First-principles data

crystal & space group & system & functional & remark & Seebeck coefficient at 300 K and a carrier concentration of 1e+18 cm⁻³ [μV/K] & Seebeck coefficient at 300 K and a carrier concentration of 1e+19 cm⁻³ [μV/K] & Seebeck coefficient at 300 K and a carrier concentration of 1e+20 cm⁻³ [μV/K] & Seebeck coefficient at 300 K and a carrier concentration of 1e+21 cm⁻³ [μV/K] \\
\hline
ZnGeAsP & R3m & electrons & r²SCAN+SOC & The undoped crystal's own electrons and holes change the coefficient by 10 μV/K or more up to 10¹⁹ per cm³ at 300 K, up to 10²⁰ at 600 K and up to 10²⁰ at 900 K, and the second set's often at heavier doping and lower temperature too. Those values hang on the overlap, and on giving electrons and holes the same relaxation time. r2SCAN can close a real gap. HSE06 gives these bands a gap of 0.04 eV & -77 & -101 & -106 & -26 \\
LuHCl & R-3m & holes & r²SCAN+SOC & The undoped crystal's own electrons and holes change the coefficient by 10 μV/K or more up to 10²⁰ per cm³ at 300 K, up to 10²⁰ at 600 K and up to 10²⁰ at 900 K, and the second set's often at heavier doping and lower temperature too. Those values, of which some even have their sign reversed, hang on the overlap, and on giving electrons and holes the same relaxation time. r2SCAN can close a real gap. HSE06 gives these bands no gap & -23 & -23 & -22 & 7 \\